| Crystal | Space group | System | Theory | Remark | Result |
|---|---|---|---|---|---|
| Al(CH3)2 adsorbed on Al-terminated θ-CuAl2(001) precovered with 1.1 iPr-amd per nm² | - | 1.83 nm² cell, iPr-amd: N,N'-diisopropylacetamidinate | optB88-vdW//rev-vdW-DF2 | the same calculation in rev-vdW-DF2 missed its lab check on clean surfaces | formation energy with Al(s), CH₄(g) and H₂(g) as reference states 0.59 eV |
| gas-phase dissociation GaMe2(iPr-amd) → GaMe(iPr-amd) + CH3 | - | iPr-amd: N,N'-diisopropylacetamidinato | PBE0-D3(BJ)//ωB97X-D3(BJ) | not checked against measurements | dissociation energy at 0 K 3.24 eV |
| SiMe3Cl adsorbed on fluorinated bixbyite Y2O3(111), with 9.3 F per nm² | - | coverage 0.52 per nm², reacted: split into SiC3H9 (on O) and Cl (on Y), 1 Si-Cl bond opened | ωB97M-V//r2SCAN+rVV10 | not checked against measurements; one of several forms of this termination; other products may be lower | adsorption energy of the reacted state relative to the gas-phase molecule (negative if exothermic) -2.03 eV |
| amorphous In-Ga-Zn-O (In:Ga:Zn = 1:4:1) | - | O atom (of a hydroxyl; neighbours Ga at 1.94 Å (which has 5 O), Ga at 1.95 Å (5 O); H at 0.969 Å; 0.97 Å from the defect) at interstitial H (charge +1; as a hydroxyl; nearest metals Ga at 2.5 Å, Ga at 2.6 Å, Ga at 2.6 Å, Ga at 3.1 Å and Ga at 3.2 Å) | r²SCAN | such values missed their lab check; a learned potential made the glass | C_Q (e²qQ/h) of ¹⁷O -6.27 MHz; quadrupolar asymmetry parameter η_Q 0.67 |
| second transition state in the aqueous cleavage of the In-O bond of [In(OH)3-OSi(OH)3]⁻ (a cluster model of a silicate of In) by HF | - | 3 further explicit waters, etchant at 1 mol/L, a path on which the metal first binds the new group; at this point: 2 H transfers | B3LYP-D4/C-PCM | - | absolute value of the imaginary frequency 1156 cm⁻¹ |
| 4H-SiC | - | (Mg_Si–Fᵢ) defect complex, quasi-cubic Si site, spin moment 1 μB in charge state 0 and 0 μB in charge state -1 | DD-r2SCAN | - | ΔQ (0/-1) 2.90 amu^½ Å; ΔR_max between charge states 0 and -1 0.60 angstrom |
| missing O atom near the interface of noncrystalline SiO₂ with the β-Ga₂O₃(010) surface | - | 3.7 Å into β-Ga₂O₃ from interface 1, site bonded to 3 Ga | r²SCAN | one site in one model; the same calculation in HSE06 missed its lab check | (+2/0) charge transition level above the VBM of β-Ga₂O₃ 2.13 eV |
| NiGe | Pnma | MnP-type, b < a < c, (010)[001] shear, all other stress components relaxed | r²SCAN | - | separation of the neighboring nickel atoms pulled apart most when sheared to 9.6% strain 3.145 angstrom; separation of the neighboring nickel atoms pulled apart most when sheared to 10.5% strain 3.199 angstrom |
| ZrAl₃ | I4/mmm | D0₂₃ structure, uniaxial tension along [001], all other stresses relaxed | r²SCAN | - | relative change in volume ΔV/V_0 under 1% tensile strain 0.7 %; relative change in volume ΔV/V_0 under 2.5% tensile strain 1.8 %; relative change in volume ΔV/V_0 under 5% tensile strain 3.6 %; relative change in volume ΔV/V_0 under 7.5% tensile strain 5.6 %; relative change in volume ΔV/V_0 under 10% tensile strain 7.6 %; relative change in volume ΔV/V_0 under 12.5% tensile strain 9.6 % |
| bare Al(111) slab | - | O atom (in C5H7CuO2; bonded to C and Cu) of the adsorbed product of the step Cu(acac)2 → Cu(acac)* + acac*, at a coverage of 0.91/nm² | r2SCAN ΔSCF on r2SCAN+rVV10 geometries | not checked against measurements; the product may have lower forms | E_B(O 1s) + Φ(adsorbate-free surface) − E_B(O 1s of O bonded to 2 H in gas-phase H₂O) -4.24 eV; O 1s binding-energy shift excluding final-state relaxation, with the pre-adsorption surface work function added (reference: O bonded to 2 H in gas-phase H₂O) 0.78 eV; final-state (FS) term of the O 1s CLS (ref. O bound to 2 H in H₂O gas, adsorbate-free surface WF added) -5.02 eV |
| a-GaZnO (Ga:Zn = 2:1) | - | O atom (neighbours Ga at 1.83 Å (which has 4 O), Ga at 1.85 Å (5 O), Ga at 1.98 Å (4 O); 2.53 Å from the defect) at interstitial H (charge -1; as H on metal; nearest metals Ga at 1.6 Å, Ga at 2.5 Å, Zn at 2.6 Å, Ga at 2.9 Å and Ga at 3.1 Å) | r²SCAN | such values missed their lab check; a learned potential made the glass; usually not the lowest form at this charge | C_Q (e²qQ/h) of ¹⁷O 6.09 MHz; quadrupolar asymmetry parameter η_Q 0.52 |
| Ti | P6₃/mmc | free-standing (101̄0) slab, 0.76 nm thick,, 6 atomic layers, both surfaces Ti-terminated and cleaved 0.85 Å above the next layer, T = 300 K, transport along [0001] | r²SCAN | not checked against measurements; a lower magnetic state may have been missed; the relaxation wasn't fully converged; magnetic here, unlike the bulk, perhaps spuriously; functionals differ widely on its moments | width-normalised Sharvin conductance G_Sh/W 4.79 G₀/nm; ballistic Landauer conductance per cross-sectional area G/A 0.486 ×10¹⁵ S/m²; specific ballistic conductance (G/A) divided by its bulk value 0.709; bulk-normalized conductivity (CRTA, same τ as bulk) 0.496; ratio of majority-spin to total ballistic conductance 51 % |